DFT results

When Ba4ZnBi5 (C2/m) is calculated with PET-MAD-S 1.6 (machine-learned potential), the bulk modulus is 31 GPa.
When Mg2HfZn3 (P4/mmm) is calculated with PBEsol, the volume is 17 Å³/atom.
We ran r2SCAN on HgBe3S3Te (R3m) and found that its density is 4.880 g/cm³, its mean distance to the nearest neighbour is 2.214 Å, its lattice constant a is 3.381 Å, its lattice constant c is 46.55 Å and its mean distance from the Be site to its 4 nearest neighbours is 2.121 Å.
When ScAlN2 (P-4m2) (+1% biaxial strain in the (001) plane) is calculated with LC-ωPBE, the calculated smallest direct gap is 9.437 eV.
When K3ScV2O8 (P-3m1) is calculated with HSE06+BSE, the binding energy of the lowest direct exciton is 1.786 eV, the energy of the lowest bright exciton is 3.291 eV and the refractive index at 589 nm with excitons is 1.966.
We ran PBEsol on Sr2FeO2F2 (I4/mmm) and found that its density of states within about 0.2 eV of the Fermi level is 0.328 states/eV per atom, its spin polarisation near the Fermi level is -72.94 % and its largest spin moment on one atom is 2.723 μB.
We ran r2SCAN+D3(BJ) on Sc4InN5 (Immm) and found that its mean electron mass is 0.34 m_e.
We ran r2SCAN on FeCo2AlC (P4/mmm) and found that its volume is 11 Å³/atom.